First-principles data

the Bethe-Salpeter equation (on r2SCAN's bands) predicts that cristobalite-type boron phosphate (space group No. 82) has an Eb^BSE (lowest singlet exciton) of 1.434 eV, an energy of the lowest singlet exciton relative to the lowest triplet of 512.4 meV, a first bright exciton's oscillator strength in its most strongly absorbed polarisation of 16.1 per nm³, a total oscillator strength f_tot of the first bright exciton of 10.73 per nm³, an E(first non-dark singlet) − E(S1) of 0.000 meV and an energy of the first bright exciton relative to the lowest singlet exciton of 584 meV.

the Bethe-Salpeter equation (on r2SCAN's bands) gives (CH3NH3)2ZnBr4 (space group No. 64) an Eb^BSE (lowest singlet exciton) of 0.922 eV, an energy of the first bright exciton relative to the lowest singlet exciton of 237 meV, an E(first non-dark singlet) − E(S1) of 237 meV, a total oscillator strength f_tot of the first bright exciton of 0.67 per nm³, a first bright exciton's oscillator strength in its most strongly absorbed polarisation of 2.02 per nm³ and an energy of the lowest singlet exciton relative to the lowest triplet of 182.3 meV.

the Bethe-Salpeter equation (on r2SCAN's bands) predicts that MoPr6O12 (space group No. 148) has an Eb^BSE (lowest singlet exciton) of 0.864 eV, an energy of the lowest singlet exciton relative to the lowest triplet of 309.6 meV and an E(first non-dark singlet) − E(S1) of 304 meV.

the Bethe-Salpeter equation (on r2SCAN's bands) gives GaScZnO4 (space group No. 160) an Eb^BSE (lowest singlet exciton) of 0.333 eV, a first bright exciton's oscillator strength in its most strongly absorbed polarisation of 1.1 per nm³, a total oscillator strength f_tot of the first bright exciton of 0.73 per nm³, an E(first non-dark singlet) − E(S1) of 0.000 meV and an energy of the first bright exciton relative to the lowest singlet exciton of 0.000 meV.

the Bethe-Salpeter equation (on r2SCAN's bands) predicts that TmTaO4 (space group P2/c) has an Eb^BSE (lowest singlet exciton) of 1.311 eV, an energy of the lowest singlet exciton relative to the lowest triplet of 106.1 meV and an E(first non-dark singlet) − E(S1) of 0.000 meV.

the Bethe-Salpeter equation (on r2SCAN's bands) gives BaSbF5 (space group No. 57) an Eb^BSE (lowest singlet exciton) of 1.365 eV, an energy of the lowest singlet exciton relative to the lowest triplet of 1429.8 meV, an E(first non-dark singlet) − E(S1) of 0.000 meV and an energy of the first bright exciton relative to the lowest singlet exciton of 0.000 meV.

the Bethe-Salpeter equation (on r2SCAN's bands) predicts that Ti3GeO8 (space group No. 21) has an Eb^BSE (lowest singlet exciton) of 0.379 eV, an energy of the lowest singlet exciton relative to the lowest triplet of 29.2 meV, a first bright exciton's oscillator strength in its most strongly absorbed polarisation of 0.4 per nm³, a total oscillator strength f_tot of the first bright exciton of 0.13 per nm³, an E(first non-dark singlet) − E(S1) of 0.000 meV and an energy of the first bright exciton relative to the lowest singlet exciton of 0.000 meV.

the Bethe-Salpeter equation (on r2SCAN's bands) gives thortveitite-type indium germanate (space group No. 12) an Eb^BSE (lowest singlet exciton) of 0.287 eV, a first bright exciton's oscillator strength in its most strongly absorbed polarisation of 0.9 per nm³, a total oscillator strength f_tot of the first bright exciton of 0.29 per nm³, an E(first non-dark singlet) − E(S1) of 0.000 meV and an energy of the first bright exciton relative to the lowest singlet exciton of 0.000 meV.

the Bethe-Salpeter equation (on r2SCAN's bands) predicts that potassium tetrafluorobromate(III) (space group No. 140) has an Eb^BSE (lowest singlet exciton) of 3.704 eV, an energy of the lowest singlet exciton relative to the lowest triplet of 849.4 meV, an E(first non-dark singlet) − E(S1) of 2124 meV and an energy of the first bright exciton relative to the lowest singlet exciton of 2140 meV.

the Bethe-Salpeter equation (on r2SCAN's bands) predicts that sulvanite Cu3NbS4 (space group P-43m) has an Eb^BSE (lowest singlet exciton) of 0.460 eV, an energy of the first bright exciton relative to the lowest singlet exciton of 180 meV, an E(first non-dark singlet) − E(S1) of 0.000 meV, a total oscillator strength f_tot of the first bright exciton of 0.81 per nm³, a first bright exciton's oscillator strength in its most strongly absorbed polarisation of 0.8 per nm³ and an energy of the lowest singlet exciton relative to the lowest triplet of 175.1 meV.

the Bethe-Salpeter equation (on r2SCAN's bands) predicts that In2Sb2C4N2H16Se7 (space group No. 15) has an Eb^BSE (lowest singlet exciton) of 0.473 eV, an energy of the lowest singlet exciton relative to the lowest triplet of 264.6 meV, a first bright exciton's oscillator strength in its most strongly absorbed polarisation of 0.7 per nm³, a total oscillator strength f_tot of the first bright exciton of 0.23 per nm³, an E(first non-dark singlet) − E(S1) of 0.000 meV and an energy of the first bright exciton relative to the lowest singlet exciton of 0.000 meV.

the Bethe-Salpeter equation (on r2SCAN's bands) predicts that sodium metasilicate (space group No. 36) has an Eb^BSE (lowest singlet exciton) of 1.289 eV, an energy of the lowest singlet exciton relative to the lowest triplet of 222.5 meV, a first bright exciton's oscillator strength in its most strongly absorbed polarisation of 1.49 per nm³, a total oscillator strength f_tot of the first bright exciton of 0.50 per nm³, an E(first non-dark singlet) − E(S1) of 0.000 meV and an energy of the first bright exciton relative to the lowest singlet exciton of 0.000 meV.